Computed values

r2SCAN+rVV10 run on Mo(110) with half a monolayer of O adsorbed at three-fold hollows in a (2×1) pattern, surface O atom (bonded to 3 Mo, and to Sn of the adsorbate; 0.1 Å above the adsorbate-free surface's top heavy atom; one of 2 alike) beside intact adsorbed Sn(NMe2)4, adsorbed at a surface density of 0.89 × 10¹⁴ per cm² finished: d_min(O–Mo) = 2.08 Å, distance from O to its farthest bonded Mo neighbor = 2.15 Å, surface–adsorbate O–Sn bond length = 2.34 Å